SiCl$_2$(ads) → SiCl(ads) + Cl(ads) on Mo$_3$Si(110) (Si termination, N precoverage 14.8 nm⁻²), periodic surface cell of 1.35 square nanometres
functional: optB88-vdW//rev-vdW-DF2
remark: the same calculation in rev-vdW-DF2 missed its lab check on clean surfaces' barriers; the layer has a lower arrangement that the search missed; the surface itself rearranges; may include a further rebuilding of the surface; any barrier to entering the layer is left out
TS energy vs. gas-phase reactant: -2.21 eV

amorphous In-Zn mixed oxide with a molar In-to-Zn ratio of 1:3, O atom (of those within 4 Å) whose 1s level changes most at an O vacancy (charge 0)
functional: HSE06 on r2SCAN geometries
remark: such values missed their lab check; a learned potential made the glass; most sites may ionize in a larger cell; some sites aren't minima in HSE06; some sites include a lasting rearrangement of the glass
mean magnitude of the ¹⁷O quadrupolar coupling constant C_Q over the 11 sites coordinated by 1 In and 3 Zn: 2.46 MHz
average absolute quadrupolar coupling constant C_Q of O-17, 7 sites bonded to 4 Zn: 2.38 MHz

silver in place of an tantalum atom in amorphous Ta$_{50}$N$_{32}$O$_{18}$, site average
functional: PBEsol on r2SCAN geometries
remark: not checked against measurements; a learned potential made the glass; some hops differ from the host atom's; only 2 sites gave a value; sites were chosen for an easy hop of the host's atom
solute–vacancy binding energy for an adjacent Ta vacancy (positive = attraction): -0.04 eV

gas-phase reaction between TiF$_4$ and GeH$_3$ yielding TiF$_3$ and GeH$_3$F by abstraction
functional: transition-state theory with Eckart tunneling on r2SCAN-D4//ωB97X-D3(BJ)
remark: not checked against measurements
log10 rate constant (cm3 molecule-1 s-1, 100 °C, high-P limit): -18.1
log10 rate constant (cm3 molecule-1 s-1, 200 °C, high-P limit): -16.9
log10 rate constant (cm3 molecule-1 s-1, 300 °C, high-P limit): -16.1
log10 rate constant (cm3 molecule-1 s-1, 400 °C, high-P limit): -15.6

reaction Ir(EtCp)* + O* → Ir(cyclo[C(CH2CH2)CHCHCHCH])* + OH* on Ir(100)
functional: RPBE//rev-vdW-DF2
barrier height from the separately adsorbed reactants: 1.47 eV

gaseous Ir(NH2)2F4
functional: ωB97X-D3(BJ)
total dipole moment: 0.01 D

monoclinic HfO$_2$, complex of O-site S and Hf-site Sn, charge +1, spin 1/2, on the O site with 3 Hf at a mean 2.08 Å, about C1 symmetry, nucleus: Hf with 7 O at 2.05 to 2.31 Å and 1 S at 2.88 Å, 2.88 Å from the atom with the most spin
functional: HSE06
remark: this charge is never the stable one; the isotropic part lacks core polarization
Hf-177 isotropic HFCC: -12.0 MHz
dipolar ¹⁷⁷Hf hyperfine coupling constant T (A∥ = a$_{iso}$ + 2T): 0.39 MHz

the reactant complex of the gas-phase protolysis Ti(CH3O)F3 + CH3OH → Ti(CH3O)2F2 + HF, singlet
functional: PBE0-D3(BJ)//ωB97X-D3(BJ)
remark: not checked against measurements
ΔH(298 K) relative to separated reactants: -45.2 kJ/mol

wurtzite GaN, complex of Ga-site B and N-site S, charge +1, Cs symmetry, local vibrational mode: the 3rd highest of 8
functional: r²SCAN
remark: may lie within the host's longitudinal optical band
harmonic vibrational wavenumber: 754 cm⁻¹
ω$_{harm}$ (defect B: ¹¹B → ¹⁰B): 764 cm⁻¹

gaseous Ge(OMe)4, name: tetramethoxygermane
functional: G0W0@ωB97X-D3(BJ)//ωB97X-D3(BJ)
IE of occupied level 1, numbered from the top with degenerate levels merged: 10.9 eV
IE of occupied level 2, numbered from the top with degenerate levels merged: 11.6 eV
IE of occupied level 3, numbered from the top with degenerate levels merged: 12.1 eV
IE of occupied level 4, numbered from the top with degenerate levels merged: 12.7 eV
IE of occupied level 5, numbered from the top with degenerate levels merged: 15.0 eV
IE of occupied level 6, numbered from the top with degenerate levels merged: 15.0 eV

Mo (Im$\bar{3}$m), interstitial carbon paired with off-centre substitutional fluorine on the molybdenum site, 108-site cell, pair separation 2.62 Å, no common host neighbours, C with 5 and F with 4 Mo neighbours
functional: r²SCAN
off-center displacement of F: 1.10 angstrom

V_O near the interfaces of SiO$_2$ on polar-terminated Al$_{0.25}$Ga$_{0.75}$N, interface 2 between Al$_{0.25}$Ga$_{0.75}$N (N face, (000$\bar{1}$)) and amorphous SiO$_2$, 5.8 Å into the SiO$_2$, 2 Si nearest neighbours
functional: HISS
remark: one site in one model; a nearby site is lower; a lower state of another sort isn't counted; not converged with the cell's size; the same calculation in HSE06 missed its lab check
defect effective U parameter centered on charge state +1: -0.24 eV

surface reaction SiH$_3$Cl(a) → SiH$_2$Cl(a) + H(a) on the Si termination of NiSi$_2$(111) in the presence of 15.6 preadsorbed Si atoms per nm², periodic surface cell of 1.15 square nanometres
functional: harmonic transition-state theory on RPBE//rev-vdW-DF2
log10 of the fraction of gas-phase collisions with the surface that lead to reaction at 300 °C: -12.3

In-Ga-Zn oxide (amorphous, 3:1:2 metal atomic ratio), In atom (with a share of the trapped electrons; neighbours O at 2.15, 2.21, 2.24, 2.28 and 2.40 Å; nearest metal In at 2.78 Å; 2.86 Å from the defect) at interstitial H (charge -1; as a hydroxyl; nearest metals Ga at 2.3 Å, Zn at 2.5 Å, In at 2.6 Å, In at 2.8 Å and Zn at 2.8 Å)
functional: r²SCAN
remark: not checked against measurements; a learned potential made the glass; it may ionize in a larger cell; metals trap two of the electrons, and in HSE06 such forms are almost never as stable as charge +1; without the cell's charged background, about 0.2 eV higher per unit of positive charge; with the core hole its sign may differ
initial-state chemical shift of the In 1s binding energy from its mean in the defect-free film: 0.10 eV
initial-state In 1s core-level shift (CLS) from the same atom's binding energy in the pristine structure: -0.30 eV

CoSi2 (Fm-3m), In migration by the vacancy mechanism, on Si's site, paired with a vacancy of Si
functional: PBEsol on r2SCAN geometries
remark: not checked against measurements; activation energies built on it missed their lab check
E$_m$ in the (1$\bar{1}$1) plane: 1.58 eV
upper bound on the barrier to 3D long-range migration, E$_m$: 1.58 eV
peak energy of the highest impurity–vacancy exchange step, measured from the most strongly bound impurity–vacancy pair: 1.58 eV

one N atom on free-standing graphene with a Stone-Wales defect
functional: rev-vdW-DF2 on r2SCAN+rVV10 geometries
remark: barely checked against measurements; bonds of the sheet break open; new bonds form within the sheet
energy relative to ½ N$_2$, at its deepest site: 1.45 eV
ΔE$_{trap}$ at the deepest site (relative to a pristine-sheet adatom, negative if trapped): -2.89 eV